First-principles data

[hybrid DFT (HSE06)] ordered RbAgSe₀.₅Te₀.₅ [P6̄m2]: calculated energy band gap = 0.75 eV
[SCAN+rVV10] ordered Ge₀.₆₂₅Si₀.₃₇₅ [R3m], [112̄0] axis strained uniaxially by +2.4%: calculated energy band gap = 0.48 eV
[DFT-LDA] NiAs-type MgSe [P63/mmc]: calculated energy band gap = 2.15 eV [experiment: MgSe (zinc blende, F-43m): band gap 4.05 eV (300 K)]
[r²SCAN-L] Ti₅Al [Cmmm]: calculated energy band gap = 0.00 eV